First-principles data

hybrid DFT (HSE06) gives tetragonal LaPtGaN (P4/nmm) a DOS within ~0.2 eV of EF of 0.237 states/eV per atom. DFT (r2SCAN) predicts that rhombohedral CsNa₂Au₃Bi₂ (R3̄m) has a computed energy gap of 0.28 eV.